{"formula": "trigonal TiPt2Se6 (titanium platinum selenide)", "sg": "No. 164", "xc": "PBE+D3(BJ)", "ΔH_f [eV per atom]": -0.61}